TlGeI<sub>3</sub> (P2<sub>1</sub>/m) was studied in DFT (LDA) (remark: doubtful: it includes the strain energy of another functional's geometry), where its enthalpy of formation equals -0.63 eV/atom.
SnTiCu (P6<sub>3</sub>mc) was studied in DFT (PBEsol) (remark: doubtful: it includes the strain energy of another functional's geometry), where its enthalpy of formation equals -0.28 eV/atom.
Within LAK, In5PS4Cl2 (Amm2) is found to have an enthalpy of formation of -0.73 eV/atom.
Within DFT (PBE), Al<sub>4</sub>Fe<sub>8</sub>Tb (I4/mmm) is found to have an enthalpy of formation of -0.23 eV/atom.
ordered Hf<sub>0.5</sub>Ti<sub>0.5</sub>SnS<sub>4</sub> (C2/m) was studied in DFT (r2SCAN), where its enthalpy of formation equals -1.02 eV/atom.
GaAlBaO<sub>3</sub>F<sub>2</sub> (P-62c) was studied in SevenNet-0 (machine-learned potential), where its enthalpy of formation equals -2.89 eV/atom.
PbSn<sub>2</sub>SiGe<sub>4</sub> (Pm) was studied in DFT (PBEsol), where its enthalpy of formation equals 0.15 eV/atom.
Within r²SCAN+D3(BJ), Al2PAs (R3m) is found to have an enthalpy of formation of -0.66 eV/atom.
Within DFT (PBEsol), NbTiHfN<sub>3</sub> (P-3m1) (P-3m1 order with 0% unlike pairs) is found to have an enthalpy of formation of -1.70 eV/atom.
Ti3Co3GeSi2 (P-6) was studied in DFT (PBE), where its enthalpy of formation equals -0.73 eV/atom.
ZrS2 (I41/amd) was studied in DFT (LDA) (remark: doubtful: it includes the strain energy of another functional's geometry), where its enthalpy of formation equals -1.60 eV/atom. As measured, ZrS2 (trigonal, P-3m1) has a formation enthalpy of -569 kJ/mol.
Within PET-OMat-S (machine-learned potential), WCuSe<sub>4</sub> (P2/m) (remark: doubtful: it includes the strain energy of another functional's geometry) is found to have an enthalpy of formation of -0.14 eV/atom.
NbMoO5 (I4mm) was studied in DFT (PBE), where its enthalpy of formation equals -2.15 eV/atom.
Mg2Cd3S4Se (Imm2) was studied in PET-OMat-S (machine-learned potential), where its enthalpy of formation equals -0.84 eV/atom.
Within DFT (PBEsol), a sheet of PbBi2Te4 is found to have an enthalpy of formation of -0.23 eV/atom.
Within PBE+rVV10L, WTiCAl (R3m) (remark: doubtful: it includes the strain energy of another functional's geometry) is found to have an enthalpy of formation of -0.40 eV/atom.
Within DFT (r2SCAN), Cd<sub>6</sub>S<sub>3</sub>Se<sub>2</sub>Te (Cm) (remark: doubtful: it includes the strain energy of another functional's geometry) is found to have an enthalpy of formation of -0.70 eV/atom.
PbMgNa<sub>2</sub> (P6<sub>3</sub>/mmc) was studied in DFT (PBE) (remark: doubtful: it includes the strain energy of another functional's geometry), where its enthalpy of formation equals -0.16 eV/atom.
Within DFT (PBEsol), Mg<sub>2</sub>CaSb<sub>2</sub> (P-3m1) is found to have an enthalpy of formation of -0.72 eV/atom.
Within PET-OMat-S (machine-learned potential), HgMg3S3Se (P3m1) is found to have an enthalpy of formation of -1.05 eV/atom.
Within MACE-MPA-0 (machine-learned potential), cubic vacancy-ordered double perovskite rubidium hexaiodotellurate(IV) is found to have an enthalpy of formation of -0.94 eV/atom.
ordered HgSe<sub>0.8</sub>Te<sub>0.2</sub> (I-4m2) was studied in optB88-vdW, where its enthalpy of formation equals -0.14 eV/atom.
Within PBE+SOC, In<sub>5</sub>NAs<sub>4</sub> (Cm) (remark: doubtful: it includes the strain energy of another functional's geometry) is found to have an enthalpy of formation of -0.14 eV/atom.
Within PBE+U, In2NiF5 (Cmcm) is found to have an enthalpy of formation of -2.15 eV/atom.